First-principles data

Formula & Case & Method & Remark & Shortest bond length Ga-N [Å] & Longest bond length Ga-N [Å] & Bond length Ga-N (to the adsorbate) [Å] \\
\hline
bare GaN(10-10) & surface Ga atom (bonded to 3 N, and to N of the adsorbate; 0.1 Å below the adsorbate-free surface's top heavy atom) beside reacted NF3 (split into N2 (with N from the slab, on Ga) and 3 × F (on Ga)), coverage 1.01 per nm² & r2SCAN+rVV10 & other products may be lower & 1.88 & 1.93 & 2.30 \\